Computed values

- cyclic CH2CH2CH2CH2CH2CH2CHCH adsorbed on the Rh(100) surface: detailed balance with unit sticking on r2SCAN+rVV10//rev-vdW-DF2 (remark: the same calculation in rev-vdW-DF2 missed its lab check on binding energies) log10 of the desorption rate constant in s⁻¹ (200 °C) -6.3, log10 of the desorption rate constant in s⁻¹ (300 °C) -2.1, log10 of the desorption rate constant in s⁻¹ (400 °C) 0.8
- CH3C(CH2)CH3/Ni(111): detailed balance with unit sticking on r2SCAN+rVV10//rev-vdW-DF2 (remark: the same calculation in rev-vdW-DF2 missed its lab check on binding energies) log10 of the desorption rate constant in s⁻¹ (200 °C) 3.3, log10 of the desorption rate constant in s⁻¹ (300 °C) 5.8, log10 of the desorption rate constant in s⁻¹ (400 °C) 7.5
- SiH2I2 adsorbate on Mo5Si3(110), Si-terminated: detailed balance with unit sticking on r2SCAN+rVV10//rev-vdW-DF2 (remark: the same calculation in rev-vdW-DF2 missed its lab check on binding energies; some starts fell apart, so it may be short-lived) log10 of the desorption rate constant in s⁻¹ (200 °C) -4.2, log10 of the desorption rate constant in s⁻¹ (300 °C) -0.4, log10 of the desorption rate constant in s⁻¹ (400 °C) 2.2
- AlH3(N(CH3)3) adsorbate on the Al-terminated (100) surface of NiAl: detailed balance with unit sticking on RPBE//rev-vdW-DF2 (remark: the same calculation in rev-vdW-DF2 missed its lab check on binding energies) log10 of the desorption rate constant in s⁻¹ (200 °C) -1.9, log10 of the desorption rate constant in s⁻¹ (300 °C) 1.5, log10 of the desorption rate constant in s⁻¹ (400 °C) 3.9
- SiCl3N(CH3)2 adsorbed on Ni/Si-terminated NiSi(010) (axes b < a < c): detailed balance with unit sticking on rev-vdW-DF2 (remark: this method missed its lab check on binding energies) log10 of the desorption rate constant in s⁻¹ (200 °C) 10.9, log10 of the desorption rate constant in s⁻¹ (300 °C) 11.9, log10 of the desorption rate constant in s⁻¹ (400 °C) 12.7
- CH2CHCHCH2 adsorbate on Ni2Al3(10-11), Al-terminated: detailed balance with unit sticking on optB88-vdW//rev-vdW-DF2 (remark: the same calculation in rev-vdW-DF2 missed its lab check on binding energies) log10 of the desorption rate constant in s⁻¹ (200 °C) -9.1, log10 of the desorption rate constant in s⁻¹ (300 °C) -4.4, log10 of the desorption rate constant in s⁻¹ (400 °C) -1.1
- Al(N(CH3)2)2I adsorbed on Al/Cu-terminated η2-CuAl(001) (axes b < c < a): detailed balance with unit sticking on RPBE//rev-vdW-DF2 (remark: the same calculation in rev-vdW-DF2 missed its lab check on binding energies) log10 of the desorption rate constant in s⁻¹ (200 °C) 4.2, log10 of the desorption rate constant in s⁻¹ (300 °C) 7.0, log10 of the desorption rate constant in s⁻¹ (400 °C) 8.9
- SiI3N(CH3)2 adsorbate on a Si/Ti-terminated (131) slab of C54-type TiSi2 (bulk axes a < b < c): detailed balance with unit sticking on rev-vdW-DF2 (remark: this method missed its lab check on binding energies; an adsorbed state has a lower form, perhaps behind a barrier; some starts fell apart, so it may be short-lived) log10 of the desorption rate constant in s⁻¹ (200 °C) -0.6, log10 of the desorption rate constant in s⁻¹ (300 °C) 2.6, log10 of the desorption rate constant in s⁻¹ (400 °C) 4.8
- H2O2/Pt(111): detailed balance with unit sticking on optB88-vdW//rev-vdW-DF2 (remark: the same calculation in rev-vdW-DF2 missed its lab check on binding energies; some starts fell apart, so it may be short-lived) log10 of the desorption rate constant in s⁻¹ (200 °C) 10.4, log10 of the desorption rate constant in s⁻¹ (300 °C) 11.2, log10 of the desorption rate constant in s⁻¹ (400 °C) 11.7
- Ru(C6H6)(chd) adsorbed on Al/Ru-terminated RuAl(110), chd: 1,3-cyclohexadiene: detailed balance with unit sticking on r2SCAN+rVV10//rev-vdW-DF2 (remark: the same calculation in rev-vdW-DF2 missed its lab check on binding energies; the slab's lower magnetic state isn't used) log10 of the desorption rate constant in s⁻¹ (200 °C) 4.3, log10 of the desorption rate constant in s⁻¹ (300 °C) 6.5, log10 of the desorption rate constant in s⁻¹ (400 °C) 8.1
- AlClF2 at Al-terminated ZrAl3(110) (D0₂₃ phase): detailed balance with unit sticking on RPBE//rev-vdW-DF2 (remark: the same calculation in rev-vdW-DF2 missed its lab check on binding energies) log10 of the desorption rate constant in s⁻¹ (200 °C) 0.0, log10 of the desorption rate constant in s⁻¹ (300 °C) 3.0, log10 of the desorption rate constant in s⁻¹ (400 °C) 5.0
- Al(CH3)3 adsorbed on the Al/Cu-terminated (101) surface of θ-CuAl2: detailed balance with unit sticking on optB88-vdW//rev-vdW-DF2 (remark: the same calculation in rev-vdW-DF2 missed its lab check on binding energies; some starts fell apart, so it may be short-lived) log10 of the desorption rate constant in s⁻¹ (200 °C) 8.4, log10 of the desorption rate constant in s⁻¹ (300 °C) 9.9, log10 of the desorption rate constant in s⁻¹ (400 °C) 10.9